Within HSE06, Gd2ZrO5 in Cmcm is found to have a calculated electronic band gap of 5.48 eV. monoclinic BaS4Sn3 in #11 was studied in HSE06, where its calculated electronic band gap equals 1.52 eV. monoclinic Cu11Mn13O32 in #12 was studied in HSE06, where its calculated electronic band gap equals 0.40 eV. tetragonal AlFH4K2 in #123 was studied in r2SCAN, where its calculated electronic band gap equals 2.51 eV.